DFT results

1. Sr2Pt4Ga3Al (space group No. 115), +1% [001] uniaxial strain: PET-MAD-S 1.6 (machine-learned potential) volume 19.9 Å³ per atom
2. AgAlPbTe4 (space group No. 82): HSE06 (remark: doubtful) computed VBM–CBM gap 0.37 eV